Ca4CSeI2 [#12]
functional: DFT-LDA
theoretical smallest direct gap: 0.925 eV